Computed values

Task: estimate the r2SCAN+rVV10 with HSE06 band edges result for LiBr(100) on top of Zn3P2(100), coincidence cell 2.
Answer: valence offset (film less substrate) -3.10 eV and conduction offset (film less substrate) 1.87 eV

Q: What does r2SCAN+rVV10 with HSE06 band edges give for F-43m GaN(100) on P4/nmm LaSF(001)?
A: The valence offset (film less substrate) is 0.123 eV and the conduction offset (film less substrate) is 0.774 eV.

Q: What does r2SCAN+rVV10 with HSE06 band edges give for TiO2(101) (I41/amd) on top of Ba3SiO5(110)?
A: The valence offset (film less substrate) is -0.900 eV and the conduction offset (film less substrate) is -2.25 eV.

Task: estimate the r2SCAN+rVV10 with HSE06 band edges result for F-43m ZnS(110) on P-4m2 CdZnTe2(100) [zincblende (110)].
Answer: valence offset (film less substrate) -1.24 eV and conduction offset (film less substrate) 0.639 eV

Task: estimate the r2SCAN+rVV10 with HSE06 band edges result for tetragonal ZrO2(001) on top of Ba2ZrS4(001).
Answer: valence offset (film less substrate) -2.26 eV and conduction offset (film less substrate) 2.07 eV

Task: estimate the r2SCAN+rVV10 with HSE06 band edges result for ZnSe(110) on top of orthorhombic CsPbBr3(010).
Answer: valence offset (film less substrate) -0.0462 eV and conduction offset (film less substrate) 0.628 eV

Q: What does r2SCAN+rVV10 with HSE06 band edges give for R-3c GaF3(10-14) on Fm-3m KBr(100)?
A: The valence offset (film less substrate) is -4.45 eV and the conduction offset (film less substrate) is -2.20 eV.

Task: estimate the r2SCAN+rVV10 with HSE06 band edges result for NaCl(100) on top of Ca4P2O(001).
Answer: valence offset (film less substrate) -4.02 eV and conduction offset (film less substrate) 0.632 eV

Q: What does r2SCAN+rVV10 with HSE06 band edges give for CaO(100) on top of Ca2SnO4(101)?
A: The valence offset (film less substrate) is 1.03 eV and the conduction offset (film less substrate) is 1.87 eV.

Task: estimate the r2SCAN+rVV10 with HSE06 band edges result for CuGaS2(110) on top of Si(110).
Answer: valence offset (film less substrate) -0.696 eV and conduction offset (film less substrate) 0.372 eV

Task: estimate the r2SCAN+rVV10 with HSE06 band edges result for BaF2(110) on top of Cu2HgSiTe4(110).
Answer: valence offset (film less substrate) -4.43 eV and conduction offset (film less substrate) 3.71 eV

Task: estimate the r2SCAN+rVV10 with HSE06 band edges result for P42/mnm SnO2(100) on P63/mmc MoTe2(0001).
Answer: valence offset (film less substrate) -3.33 eV and conduction offset (film less substrate) -1.69 eV